Within r²SCAN, La,Nb-codoped polar orthorhombic HfO2 (Pca2₁) with 6.25% La and 6.25% Nb on the cation sites (fully relaxed Hf28La2Nb2O64 supercell, one special quasi-random structure) is found to have an average low-frequency dielectric constant at constant strain of 24.3, a static relative permittivity ε_r along the long axis a at constant strain of 21.1, a constant-strain static dielectric constant, b-axis component of 26.9 and an ε_c at fixed strain (static, polar axis) of 25.0.
Within r2SCAN + T-matrix, the H interstitial in wurtzite zinc monoxide (#186) (charge state +1) (remark: not checked against measurements; the defect's scattering is probably a little low; a weak resonance can come from the cell's size; rough, as an atom is too loosely held to be harmonic) is found to have a resonance frequency for phonon scattering of 1.5 THz.
zinc-blende-type GaN alloyed with Sc at a cation fraction of 16.7% (fully relaxed Ga40Sc8N48 supercell, one special quasi-random structure) was studied in LDA (remark: not checked against measurements), where its total energy difference with respect to the wurtzite phase equals 29.6 meV per formula unit.
Within r²SCAN, the 28 In atoms in amorphous InGaZnO_x (In/Ga/Zn molar ratio 2/2/1) (quenched, defect-free, sample ID 7) (remark: not checked against measurements; a learned potential made the glass) is found to have an In 1s XPS binding energy shift from the all-In average (initial-state approximation, mean of the 9 sites coordinated to 5 O) of 0.01 eV and an In 1s XPS binding energy shift from the all-In average (initial-state approximation, mean of the 18 sites coordinated to 6 O) of -0.05 eV.
Br-adsorbed Al(110) (θ = 13.3 Br/nm², initially adsorbate-free surface) (in-plane supercell area: 0.90 nm2) was studied in r2SCAN+rVV10 (remark: a rebuilt layer, which a real surface needn't reach; from a provisional projection), where its average ICOHP of the Br-Al bonds for added Br coordinated to 1 Al equals -6.65 eV and its mean ICOBI per Br–Al bond, added Br with 1 Al neighbors equals 0.95.
polar orthorhombic (Pca21) HfO2 with Sr on 6.25% of the cation sites and compensating vacancies on 3.12% of the O sites ((111) film at +2% biaxial strain, one quasi-random Hf30Sr2O62 cell, single domain, axis 1 the long one and 3 along the polarization as counted from fluorite) was studied in PBEsol (remark: not checked against measurements; the polar phase is strongly distorted), where its e33 piezoelectric coefficient equals -1.38 C m⁻², its e31 piezoelectric coefficient equals -1.79 C m⁻², its e32 piezoelectric coefficient equals -1.95 C m⁻², its e15 piezoelectric coefficient equals -0.28 C m⁻² and its e24 piezoelectric coefficient equals 0.42 C m⁻².
Si on Cu's site at the intrinsic stacking fault on (111) in Cu (Fm-3m) was studied in r²SCAN, where its QTAIM charge of Si in the site adjacent to the fault plane equals 0.09 e, its nearest-neighbor distance of Si on the site nearest the fault plane equals 2.519 Å, its net atomic charge of Si from Bader analysis, far from the fault equals 0.10 e, its d_NN(Si) far from the fault equals 2.521 Å and its relaxation volume far from the fault equals 0.7 Å^3.
gaseous Si(SiCl3)Cl2 (name: dichloro(trichlorosilyl)silicon) was studied in r2SCAN-D4//ωB97X-D3(BJ), where its adiabatic ionization energy equals 7.64 eV.
Within rev-vdW-DF2, Au lattice-matched in-plane to an V(100) substrate (remark: the same calculation in r2SCAN+rVV10 missed its lab check on wetting) is found to have a film growth energy per atom for ML 1 with unstrained bulk metal as the reference (negative sign = wetting) of -0.98 eV, a formation energy per atom of monolayer 2 relative to the unstrained bulk metal of -0.08 eV, a formation energy per atom of monolayer 3 relative to the unstrained bulk metal of 0.06 eV, a first-monolayer wetting energy per unit area relative to the bulk metal (negative = wetting) of -1.78 J m-2, an adsorption energy per atom of the first monolayer, free-atom reference (positive = exothermic) of 4.35 eV and an energy per atom to bury the first monolayer beneath the top substrate layer of 1.32 eV.
Within HSE06 on r2SCAN geometries, an O atom (bonded to 2 In and 1 Ga; 2.92 Å from the defect) at an O vacancy (charge 0; the missing O was bonded to 2 In and 1 Ga; nearest metals In at 1.7 Å, In at 1.7 Å, Ga at 2.6 Å, Ga at 3.1 Å and Ga at 3.3 Å) in amorphous In-Ga oxide (In:Ga = 2:1) (remark: such values missed their lab check; a learned potential made the glass; it may ionize in a larger cell) is found to have a nuclear quadrupole coupling constant C_Q of ¹⁷O of 5.48 MHz.
An ordered monolayer of the phosphonic acid C6H7O3P (R-PO(OH)2 → RPO3* + H2, R = phenyl) on clean tungsten (110) surface was studied in rev-vdW-DF2 (remark: this kind of calculation missed its lab check), where its coverage Γ of lowest E per molecule (tested at 3.54, 4.04 and 4.72) equals 4.04 molecules/nm².
Within transition-state theory on rev-vdW-DF2//r2SCAN+rVV10, the reaction O-H* + MoCl5 → O-MoCl4* + HCl on β-Si3N4(0001) with surface group densities of 6.0 nm⁻² (OH) and 6.0 nm⁻² (NH) (10 Pa gas pressure, 1.50 nm² cell) (remark: this method missed its lab check on sticking probabilities; a higher saddle may lie on the way; the slab has a lower form) is found to have a log10 of the reactive uptake coefficient at 250 °C of -6.5.
Within harmonic transition-state theory on RPBE//rev-vdW-DF2, SiI2CH3* → SiICH3* + I* on the Si-terminated TaSi2(10-12) surface (remark: the surface itself rearranges) is found to have a log10(k_rev/s⁻¹) at 300 °C, per site at unit coverages of 10.2.
Within harmonic transition-state theory on rev-vdW-DF2, the reaction Co(acac)3* → Co(acac)2* + acac* on Co/Si-terminated CoSi(100) (acac: acetylacetonate) (remark: this method missed its lab check on barriers; no saddle, and the path may rise further) is found to have a 200 °C forward rate constant, log10(k/s⁻¹) of 4.6, a 300 °C forward rate constant, log10(k/s⁻¹) of 6.2, a 400 °C forward rate constant, log10(k/s⁻¹) of 7.3, a log10(k_rev/s⁻¹) at 300 °C, per site at unit coverages of -9.3 and a log10 of the reaction probability per incident gas molecule at 300 °C of 0.0.
Within PW6B95-D3(BJ)//ωB97X-D3(BJ), the reactant complex of the gas-phase protolysis GaF3 + N2H4 → Ga(NH2NH)F2 + HF (singlet) (remark: not checked against measurements) is found to have a ΔH(298 K) relative to separated reactants of -156.3 kJ mol⁻¹.
TiO2:Ga (rutile, 2 Ga_Ti + 1 V_O in 12 f.u.) (lowest arrangement found, stress-free, space group Pmm2, the ideal rutile cell's axes a ≤ b) was studied in PBEsol (remark: not checked against measurements; its symmetry isn't settled; undoped rutile TiO2 comes out much too soft; includes local shifts around the defects), where its mean polar off-centring of titanium along the a axis equals 0.003 Å, its mean polar displacement Δ_Ti along b equals 0.003 Å and its average c-axis polar displacement of titanium atoms equals 0.000 Å.
Within HSE06 on r2SCAN geometries, Si3Ge (P-4m2) containing 1.5×10²¹ Bi atoms/cm³ in place of 12.5% of the Ge atoms (chemically ordered alloy, periodic neutral impurities, r2SCAN lattice of the undoped host, spin-orbit coupling neglected) (remark: this method missed its lab check) is found to have a computed electron-induced band gap change in the pristine host (jellium model, equal carrier density) of -0.058 eV.
Within r2SCAN+rVV10, InMe3 adsorbed on bare monoclinic HfO2(001) (coverage 0.95 per nm², intact) (remark: the surface is metastable, as it has a lower form) is found to have a deformation energy of the substrate of 0.74 eV, an adsorbate contribution to the deformation energy of 1.40 eV, an interaction term of the adsorption energy, with adsorbate and surface in their deformed geometries of -3.83 eV and a nonlocal dispersion contribution to the adsorption energy of -0.46 eV.
Within r2SCAN+rVV10, Sb adatom on suspended single-layer 1H-MoS2 with a single Nb_Mo substitution (at its adsorption site) is found to have a q_Bader(Sb) of 0.57 e, a μ_Sb (Hirshfeld) of 1.70 μ_B, a net spin magnetization of 2 μ_B and a r_min(Sb–S) of 2.44 Å.
Within LAK + Boltzmann transport with a constant mean free path, Mg4Rh7P6 (magnesium rhodium phosphide) (#229) (r2SCAN lattice parameters and atomic positions) (remark: not checked against measurements) is found to have a transverse orbital magnetoresistance Δρ/ρ at Bλ = 100 T nm (averaged over three axes) of 0.82 %, a transverse orbital magnetoresistance Δρ/ρ at Bλ = 1000 T nm (averaged over three axes) of 20 %, a longitudinal orbital magnetoresistance Δρ/ρ at Bℓ = 100 T nm, averaged over three axes of 0.40 % and a longitudinal orbital magnetoresistance Δρ/ρ at Bℓ = 1000 T nm, averaged over three axes of 9.2 %.
The reaction RuO4 → RuO4 (which only trades O with the surface, and is left with no bond to it) on amorphous WO3 with an OH density of 4.1 nm⁻², as a model of native W oxide (1.46 nm² periodic slab model) was studied in r2SCAN+rVV10 (remark: a product has no bond to the surface, and might desorb; one patch of a glass that a learned potential made), where its length of the new Ru-O bond in the product equals 1.69 Å and its length of the new O-W bond in the product equals 1.70 Å.
Within r²SCAN, an In atom (bonded to 5 O; 3.75 Å from the defect) at an O vacancy (charge 0; the missing O was bonded to 2 Ga and 1 Zn; nearest metals Zn at 1.4 Å, Ga at 1.7 Å, Ga at 2.8 Å, Ga at 3.6 Å and In at 3.7 Å) in amorphous InGaZnO4 of low density (5.24 g/cm³) (remark: not checked against measurements; a learned potential made the glass; with the core hole its sign may differ) is found to have an initial-state In 1s core-level binding energy shift relative to the In average in the defect-free film of -0.10 eV and an In 1s binding energy shift in the initial-state approximation, relative to the same atom without the defect of 0.01 eV.
gaseous RhH(NH2)Cl3 was studied in ωB97X-D3(BJ) (remark: a species has a lower, rearranged form), where its dipole moment equals 4.60 D.
F interstitial in amorphous In-Ga-O (In:Ga = 3:1) (mean over sites, Fermi level at the conduction band minimum, against ½F2) was studied in HSE06 (relaxed in HSE06) (remark: a learned potential made the glass; not checked against measurements), where its formation energy at charge -1 equals -2.67 eV.
Within HSE06//r2SCAN+rVV10, the removal of one surface atom as MgBr2(g) on initially bare MgO(100), after replacing 5.7 O per nm² by 2 Br each (1.41 nm² cell) (remark: not checked against measurements; a rebuilt layer, which a real surface needn't reach; an upper bound) is found to have an energy required for removal at the least strongly held site found, any ligands being taken from the surface of 1.68 eV.
Sc in place of Al paired with Sc in place of Al at the 180° domain wall on (21-30) in wurtzite AlN (an IDB* with a kink every 2½ cells, whose step moves those kinks, charge 0, defect at (0.333, 0.667, 0) and (-0.667, -0.333, 0) of the non-polar parent's cell, one defect per 123 Å² of wall) was studied in LDA on r2SCAN+rVV10 geometries (remark: not checked against measurements), where its domain-wall binding energy of the defect (positive = bound) equals 0.074 eV and its magnitude of ΔE between the domains on either side of the wall equals 0.000 eV.
(Ga, P) co-doped anatase TiO2 (1 Ga_Ti + 1 P_Ti in 8 f.u.) (lowest in energy of the arrangements tried, cell shape and volume relaxed, space group P1) was studied in PBEsol (remark: not checked against measurements), where its computed bandgap energy equals 2.0 eV.
The reaction Si-O + HF → Si-F + H-O of one molecule with one Si-O bond in organosilicate glass (SiCOH) with one methyl group to three Si (modelled as Si30C10O55H30) (at one 1.61 Å bond picked as typical, with the attacked Si bonded to 4 O, and the leaving O to 2 Si at an angle of 132° to the bond) was studied in rev-vdW-DF2 on r2SCAN+rVV10 geometries (remark: barely checked against measurements; the glass is a bond-switching model; probably about 0.2 eV too low, to judge by coupled cluster on molecules; the highest of 2 saddles), where its relative TS energy ΔE_TS (w.r.t. the gas-phase reactant and guest-free glass) equals 0.95 eV and its reaction barrier measured from the molecule's most stable state beside the bond equals 1.34 eV.
Within LAK on r2SCAN geometries, an O atom (bonded to 4 Zn at 1.88 to 2.33 Å) in amorphous InGaZnO_x (In/Ga/Zn molar ratio 1/2/1) (quenched, defect-free, sample ID 3) (remark: such values missed their lab check; a learned potential made the glass) is found to have a nuclear quadrupole coupling constant C_Q of ¹⁷O of 2.35 MHz.
Within transition-state theory on optB88-vdW//r2SCAN+rVV10, methoxo(methyl)bis(methylcyclopentadienyl)hafnium adsorbed on a full inhibitor layer of 3-hexyne (bound by hexyne → C6H9* + ½ H2; 3.2 per nm²) on bare Ru(0001) (1.57 nm² cell) (remark: not checked against measurements; with estimated vibrations) is found to have an Arrhenius desorption activation energy of the intact molecule at 250 °C of 0.82 eV, a decadic logarithm of the molecular desorption rate constant in s⁻¹ at 150 °C of 8.9, a decadic logarithm of the molecular desorption rate constant in s⁻¹ at 250 °C of 10.8 and a decadic logarithm of the molecular desorption rate constant in s⁻¹ at 350 °C of 12.1.
A pair made of substitutional F on the O site and substitutional F on the O site in alpha-quartz silicon(IV) oxide (charge -1, spin 1/2, about C1 symmetry, nucleus: Si with 3 O at 1.65 to 1.68 Å and 1 Si at 2.35 Å, 2.35 Å from the atom with the most spin) was studied in r2SCAN on HSE06 geometries (remark: this charge is never the stable one), where its ∫(ρ↑ − ρ↓) dV over the atom's Voronoi cell equals 0.236 electrons.
Within r2SCAN-D4//ωB97X-D3(BJ), the reaction MoO2(NH2)2(g) → MoO(NH2)2(g) + O(g) (remark: not checked against measurements; a ground state's spin is unsure) is found to have a bond strength (BDE, 0 K) of 7.12 eV.